Calculated properties

According to DFT-LDA, the (11-20) Ni2CuAl2 surface (space group R3m, No. 160) (5.3 Å slab) has an electronic density of states near the Fermi level (within about 0.2 eV) of 0.616 states/eV per atom.

At the r2SCAN meta-GGA level, the (110) Sc2PdAg surface (space group Fm-3m, No. 225) (7.0 Å slab) shows a mean NN distance of 2.801 Å, a film thickness t from the outermost nuclear positions of 4.728 Å and a separation of the closest pair of atoms of 2.665 Å.

According to r2SCAN meta-GGA, Te_Zn× (site 2 of 4) in Cd2Zn2Se3Te (space group Pm, No. 6) (supercell size: 32 atoms) has a mean outward relaxation of the nearest neighbours around the defect of 0.266 Å and a largest atomic shift in the host crystal of 0.412 Å.

According to vdW-DF3-opt1, barite (barium sulfate) has a calculated band gap of 6.11 eV.

At the r2SCAN meta-GGA level, the (10-11) CaPt6B2 surface (space group P6/mmm, No. 191) (7.2 Å slab) shows a mean NN distance of 2.218 Å, a film thickness t from the outermost nuclear positions of 5.402 Å and a separation of the closest pair of atoms of 2.085 Å.

According to rMS-RPBEl, a (110) film of ScPtSn (about 9 Å thick, with Ni for the outermost Pt) has a calculated band gap of 0.00 eV.

At the r2SCAN meta-GGA level, a 2D sheet of SiP (silicon phosphide) (space group R3m, No. 160) (1L) shows a CBM effective mass of 0.24 m0.

At the r²SCAN+rVV10 level, Ti4MoCo3 (space group P4/mmm, No. 123) shows a calculated band gap of 0.00 eV.

According to DFT-LDA, Ir_Co in FeCo2Ga (space group Fm-3m, No. 225) (sublattice concentration 1/16) has an electronic density of states near the Fermi level (within about 0.4 eV) of 0.761 states/eV per atom, a spin polarization near E_F of -39.70 %, a net spin magnetic moment per cell of 39.26 μ_B and a maximum local spin moment of 2.690 μ_B.

According to r2SCAN meta-GGA, Va_Sc× in ScCr2AlO6 (space group R3, No. 146) (supercell size: 40 atoms) has a mean outward relaxation of the nearest neighbours around the defect of 0.100 Å and a largest atomic shift in the host crystal of 0.177 Å.

According to DFT (PBEsol), the (010) GaAlAsSb surface (space group Pmm2, No. 25) (18.8 Å slab) has an E_vac − E_VBM of 4.70 eV.

According to r²SCAN+D3(BJ)+SOC, La5RuSn2 (space group Pbam, No. 55) has an electronic density of states near the Fermi level (within about 0.4 eV) of 0.805 states/eV per atom.

According to HSE06+D3(BJ), SnTeS (space group P42mc) has a mean atomic volume of 29.1 Å3/atom.

At the WC level, Pb2Si2GeC3 (space group Amm2, No. 38) shows an electronic density of states near the Fermi level (within about 0.4 eV) of 0.307 states/eV per atom.

According to MACE-MPA-0 (machine-learned potential), MnCo2NiPt4 (space group Fmm2, No. 42) has an isotropic aggregate V_S of 2.168 km/s and a θ_D^el of 301.9 K.

At the DFT (PBEsol) level, H_O in Ba2MgUO6 (space group Fm-3m, No. 225) (sublattice concentration 1/18) shows a unit-cell edge length a of 8.348 Å, an avg. dopant–NN distance (2 neighbors) of 2.156 Å and a change in cell volume per atom of 0.337 %.

At the r2SCAN meta-GGA level, the (010) MoPAs surface (space group Cmc21, No. 36) (22.9 Å slab) shows a mean NN distance of 2.361 Å, a film thickness t from the outermost nuclear positions of 21.99 Å and a separation of the closest pair of atoms of 2.277 Å.

According to r²SCAN+rVV10, Sb_Ti in W2TiMoTe8 (space group Pmm2, No. 25) (sublattice concentration 1/4) has a ΔE_sub of 3.54 eV.

At the HSE06 hybrid DFT level, the (110) surface of Nb5WMn4 (space group P4/mmm) (8.7 Å film) shows an electronic density of states near the Fermi level (within about 0.2 eV) of 0.550 states/eV per atom, a spin polarization near E_F of -17.84 % and a maximum local spin moment of 3.452 μ_B.

According to PBEsol+DMFT, Ta2VO6 (space group Cm) has a largest lasting magnetic moment of any d shell in the paramagnetic regime of 2.874 μ_B and a maximum instantaneous local moment of a d shell of 2.983 μ_B.

According to r2SCAN meta-GGA, Sn substituting for Se (site 4 of 4) in 6R-TaSe2 (space group R3m) (25% Sn) has an electronic density of states near the Fermi level (within about 0.4 eV) of 0.456 states/eV per atom.

According to BEEF-vdW, the (001) surface of Hf2CuSi4 (space group Cmcm) (3.6 Å film) has an electronic density of states near the Fermi level (within about 0.2 eV) of 0.577 states/eV per atom.

According to DFT-LDA, Bi_Te (next to 3 Ir) in RhIr2Te6 (space group C2/m, No. 12) (2.78% Bi-doped) has an electronic density of states near the Fermi level (within about 0.4 eV) of 0.327 states/eV per atom.

According to HISS, the (11-20) surface of LiCrSe2 (space group R-3m) (14.6 Å film) has a maximum local spin moment of 3.246 μ_B.